First-principles data

Nb2WMo in P4/mmm, neutral Mo vacancy, 32-atom cell, from the pure elements by PET-OMat-S (machine-learned potential) => formation energy E_f 3.02 eV